Computed values

PET-OMat-S (machine-learned potential) predicts that a neutral Ca-on-Na antisite in Na3CaYSe4 [P-43m] (36-atom cell, from the pure elements) has a ΔEf of -0.74 eV.
MACE-MPA-0 (machine-learned potential) predicts that a neutral oxygen vacancy defect (VO) (site 3 of 3) in Sr₂TiO₄ [Immm] (-0.75% biaxial (100) strain, 35-atom supercell, elemental reference states) has a ΔEf of 5.13 eV.
PBEsol predicts that a neutral C interstitial in Ti3TaSi8 [Cm] (24-atom cell, from the pure elements) has a ΔEf of 2.49 eV.
PET-OMat-S (machine-learned potential) predicts that a neutral cadmium vacancy defect (VCd) (next to 4 S) in ordered Zn₀.₄Cd₀.₆S₀.₈Te₀.₂ [I4̄m2] (30-atom supercell, referenced to the pure elements) has a ΔEf of 3.28 eV.
PET-MAD-S 1.6 (machine-learned potential) predicts that a neutral silicon self-interstitial (Siᵢ) in ordered Sn₀.₁₂₅Si₀.₃₇₅Ge₀.₅ [P3m1] (32-atom supercell, referenced to the pure elements) has a ΔEf of 3.10 eV.
PBE gives a neutral Ga vacancy in InGa2P3 [Cm] (30-atom cell, from the pure elements) (remark: doubtful: it includes the strain energy of another functional's geometry) a ΔEf of 4.03 eV.
MACE-MPA-0 (machine-learned potential) predicts that a neutral Cl vacancy (6-fold site) in Suzuki-type Li6MgCl8 [Fm-3m] (30-atom cell, from the pure elements) has a ΔEf of 3.38 eV.
r2SCAN+rVV10 gives a neutral oxygen self-interstitial (Oᵢ) in ordered RbO₃I₀.₅Br₀.₅ [R3m] (30-atom supercell, referenced to the pure elements) (remark: doubtful: it includes the strain energy of another functional's geometry) a ΔEf of 1.60 eV.
r2SCAN gives a neutral nitrogen vacancy defect (VN) in ZrN [P6₃/mmc] (supercell of 36 atoms, under zirconium-rich conditions) (remark: doubtful: it includes the strain energy of another functional's geometry) a ΔEf of -0.15 eV.
PET-MAD-S 1.6 (machine-learned potential) gives a neutral silver vacancy defect (VAg) in CsCl-type AgCd (supercell of 32 atoms, under silver-rich conditions) a ΔEf of 0.34 eV.
PBE predicts that a neutral ruthenium vacancy defect (VRu) in RuNiSi₂ [P2₁] (32-atom supercell, referenced to the pure elements) (remark: doubtful: it includes the strain energy of another functional's geometry) has a ΔEf of 1.98 eV.
r2SCAN predicts that a neutral sulfur-on-germanium antisite defect (SGe) in GeS₂ [I4̄2d] (supercell of 24 atoms, under germanium-rich conditions) (remark: doubtful: it includes the strain energy of another functional's geometry) has a ΔEf of 4.19 eV.
PBEsol gives a neutral tin-on-selenium antisite defect (SnSe) (site 6 of 7) in SnGa₄Se₇ [Pc] (24-atom supercell, referenced to the pure elements) a ΔEf of 1.94 eV.
SevenNet-0 (machine-learned potential) predicts that a neutral selenium vacancy defect (VSe) (next to 4 Zn) in ordered Cd₀.₅Zn₀.₅S₀.₅Se₀.₅ [P3m1] (36-atom supercell, referenced to the pure elements) has a ΔEf of 3.38 eV.
PBE predicts that a neutral tin self-interstitial (Snᵢ) in SrSnP [P4/nmm] (24-atom supercell, referenced to the pure elements) (remark: doubtful: it includes the strain energy of another functional's geometry) has a ΔEf of 2.32 eV.
PBE gives a neutral tantalum vacancy defect (VTa) in Ti₂TaAl₅ [P4/mmm] (32-atom supercell, referenced to the pure elements) (remark: doubtful: it includes the strain energy of another functional's geometry) a ΔEf of 1.39 eV.
optB88-vdW predicts that a neutral carbon self-interstitial (Cᵢ) in VTaNbC₃ [P3m1] (24-atom supercell, referenced to the pure elements) (remark: doubtful: it includes the strain energy of another functional's geometry) has a ΔEf of 3.80 eV.
PET-OMat-S (machine-learned potential) predicts that a neutral gallium vacancy defect (VGa) in GaAlNP [P3m1] (36-atom supercell, referenced to the pure elements) has a ΔEf of 3.24 eV.
PET-MAD-S 1.6 (machine-learned potential) gives a neutral hafnium-on-silver antisite defect (HfAg) in HfAgGa₂ [P4/mmm] (32-atom supercell, referenced to the pure elements) a ΔEf of 0.00 eV.
rev-vdW-DF2 predicts that a neutral tellurium vacancy defect (VTe) (site 3 of 4) in ordered W₀.₇₅Mo₀.₂₅Te₂ [P6̄m2] (36-atom supercell, referenced to the pure elements) has a ΔEf of 2.79 eV.
PBE+D3(BJ) predicts that a neutral selenium vacancy defect (VSe) (next to 3 Ti) in TiSnSe₄ [P3̄m1] (24-atom supercell, referenced to the pure elements) has a ΔEf of 2.56 eV.
PBEsol predicts that a neutral H interstitial in fcc Ir [Fm-3m] (36-atom cell, from the pure elements) has a ΔEf of 0.78 eV.
PBEsol predicts that a neutral Na vacancy in O3-NaCoO2 [R-3m] (28-atom cell, from the pure elements) has a ΔEf of 1.54 eV.
PBE predicts that a neutral copper vacancy defect (VCu) in infinite-layer CaCuO₂ (32-atom supercell, referenced to the pure elements) (remark: doubtful: it includes the strain energy of another functional's geometry) has a ΔEf of 1.06 eV.